Computed values

* cubic double perovskite MgSr<sub>2</sub>TeO<sub>6</sub>: TPSS formation enthalpy -2.39 eV per atom
* Ti5C2N3 in I4/mmm: MACE-MPA-0 (machine-learned potential) single-crystal elastic constant C44 169.4 GPa
* In<sub>3</sub>Al<sub>3</sub>B<sub>2</sub>N<sub>8</sub> in P3m1, no. 156: MACE-MPA-0 (machine-learned potential) lowest zone-center optical phonon frequency (negative if imaginary) -172.0 cm-1
* Cs<sub>2</sub>AgYCl<sub>6</sub> in Fm-3m, no. 225, (001)-plane biaxial strain: +2%, cell clamped out of plane: SevenNet-l3i5 (machine-learned potential) energy difference ΔE with respect to the unstrained lattice 3.515 meV atom⁻¹, avg. in-plane stress (+ = tension) 0.810 GPa
* silicon-XII: GGA-PBE cell parameter a 9.454 Å, lattice parameter c 5.669 Å, volumetric mass density 2.551 g/cm^3, average distance from each atom to its closest neighbor 2.370 Å, smallest separation between any silicon atom and another atom 2.366 Å; vs experiment: Si (phase not stated): density 2.33 g/cm³ (77 K)
* cotunnite-type calcium hydride, (010)-plane biaxial strain: -2.4%, cell clamped out of plane: GGA-PBE (remark: doubtful: the result may have an error that comes from the set-up or the analysis) electron effective mass m* 0.72 m₀
* BeZnSeTe in P3m1, no. 156: GW (G₀W₀@PBE) calculated electronic band gap 2.18 eV
* hcp rhenium, under biaxial strain of -0.75% in the (0001) plane: GGA-PBEsol DOS within ~0.2 eV of E<sub>F</sub> 0.752 states/eV per atom, energy difference ΔE with respect to the unstrained lattice 4.070 meV atom⁻¹, avg. in-plane stress (+ = tension) -6.370 GPa